Computed values

When a Cl atom (in ClMoO2; bonded to Mo) of the adsorbed product of the step O-SiMe3* + MoO2Cl2 → O-MoO2Cl* + SiMe3Cl (earlier: SiMe3(NMe2) binds at O-H and loses NMe2 as HNMe2) on OH-terminated α-cristobalite SiO2(101) bearing 4.9 single Si–OH groups per square nanometer (adsorbate coverage of 0.61 per nm²) is calculated with r2SCAN ΔSCF on r2SCAN+rVV10 geometries (remark: its lab check passed, but had no case like this; the product may have lower forms), the Cl 2p3/2 binding energy (referenced to the vacuum level of the adsorbate-free surface, calibrated to one measured line) is 205.49 eV.